Ruddlesden-Popper Sr5Ti4O13 with 2 Ba for Sr in 2 formula units (lowest arrangement found, stress-free, space group Aea2, the ideal Ruddlesden-Popper cell's axes a ≤ b) was studied in DFT-LDA (remark: the same calculation in r2SCAN+rVV10 missed its lab check; functionals disagree on whether it's polar; the cell is polar, so this may be a frozen ferroelectric's response), where its frequency of the soft mode polarized along a equals 33 1/cm, its soft-mode frequency (E ∥ b) equals 33 1/cm, its soft TO mode frequency for E ∥ c equals 176 1/cm, its relative contribution of the soft mode to the lattice dielectric constant along a equals 0.48, its soft-mode fraction of the ionic dielectric constant along b equals 0.48 and its soft-mode share of the c-axis lattice permittivity equals 0.24.